Simulation summary

According to r2SCAN+U, FeGaIrO6 (P-31c, no. 163) has a nearest-neighbour Ir–O distance of 1.93 Å, a nearest-neighbour Ga–O distance of 1.96 Å and a nearest-neighbour Fe–O distance of 2.04 Å. According to DFT-r2SCAN, La8Cu3O16 (P1, no. 1) has a nearest-neighbour Cu–O distance of 1.80 Å and a nearest-neighbour La–O distance of 2.34 Å. At the DFT-r2SCAN level, BaLaCuO2(BO3) (P4bm, no. 100) shows a nearest-neighbour B–O distance of 1.38 Å, a nearest-neighbour Cu–O distance of 1.96 Å, a nearest-neighbour La–O distance of 2.52 Å and a nearest-neighbour Ba–O distance of 2.81 Å. At the r2SCAN+rVV10 level, Cs2Au2TiTe4 (C222) shows a nearest-neighbour Ti–Te distance of 2.65 Å, a nearest-neighbour Au–Te distance of 2.74 Å and a nearest-neighbour Cs–Te distance of 3.81 Å. At the r2SCAN+U level, Ca2Cr2O5 (Ima2) shows a nearest-neighbour Cr–O distance of 1.87 Å and a nearest-neighbour Ca–O distance of 2.37 Å. According to r2SCAN+rVV10, Ag3NbTe4 (P-43m, no. 215) has a nearest-neighbour Nb–Te distance of 2.71 Å and a nearest-neighbour Ag–Te distance of 2.73 Å. According to r2SCAN+rVV10, Cd2Sn2SbAs3 (C2, no. 5) has a nearest-neighbour Sn–As distance of 2.62 Å, a nearest-neighbour Cd–As distance of 2.64 Å and a nearest-neighbour Sn–Sb distance of 2.79 Å. According to DFT-r2SCAN, kappa-AlF3 has a nearest-neighbour Al–F distance of 1.78 Å.